Computed values

[RPBE] diffusion of the Al vacancy along the Σ5 (210)[001] symmetric tilt grain boundary in CsCl-type NiAl (remark: not checked against measurements): segregation energy referenced to the identical defect in bulk NiAl (negative values favor segregation) = -0.33 eV